Formula	Symmetry	Case	Functional	Remark	Result
monoclinic HfO₂	-	P_O defect, on the O site with 4 Hf neighbours at a mean 2.20 Å, net spin 1 μB at charge +4 and 0 μB at charge +3	DD-r2SCAN	it has rearranged away from the named sites; one charge is never the lowest (negative U); such values missed their lab check	relaxation energy (charge +4, from the geometry of charge +3) 0.98 eV; Huang Rhys factor (charge +4, from the geometry of charge +3) 26; effective phonon energy (charge +4, along the +4/+3 configuration coordinate) 31 meV; relaxation energy (charge +3, from the geometry of charge +4) 1.00 eV; Huang Rhys factor (charge +3, from the geometry of charge +4) 27; effective phonon energy (charge +3, along the +4/+3 configuration coordinate) 30 meV
zincite (ZnO)	-	Pd_Zn defect, net spin 2 μB at charge +2 and 3 μB at charge +1	HSE06 hybrid DFT	a lower electronic state was found; from an extrapolated curve; such values missed their lab check	relaxation energy (charge +2, from the geometry of charge +1) 1.50 eV
α-GaN	-	Oᵢ defect, net spin 1 μB at charge -1 and 0 μB at charge -2, in a metastable form at charge -1	HISS	one charge is never the lowest (negative U); such values missed their lab check	relaxation energy (charge -1, from the geometry of charge -2) 0.91 eV; Huang Rhys factor (charge -1, from the geometry of charge -2) 27; effective phonon energy (charge -1, along the -1/-2 configuration coordinate) 30 meV; relaxation energy (charge -2, from the geometry of charge -1) 1.39 eV; Huang Rhys factor (charge -2, from the geometry of charge -1) 38; effective phonon energy (charge -2, along the -1/-2 configuration coordinate) 34 meV
bixbyite In₂O₃	Ia3̄, #206	Hᵢ-V_O, net spin 1 μB at charge +2 and 0 μB at charge +1, in a metastable form at charge +2	HISS	one charge is never the lowest (negative U); the pair isn't bound at some charges; from an extrapolated curve; such values missed their lab check	relaxation energy (charge +1, from the geometry of charge +2) 1.65 eV